Simulation summary

Ba2B4Se13 (space group No. 14), temperature: 300 / Boltzmann equation in PBEsol / ratio of the best direction's lattice thermal conductivity to the worst's at 300 K by the Boltzmann equation in PBEsol: 1.87 / mean width of the phonons, as a share of their frequency, at 300 K by the Boltzmann equation in PBEsol: 2.41 % / share of the lattice thermal conductivity that is tunnelling between modes at 300 K by the Boltzmann equation in PBEsol: 36.36 %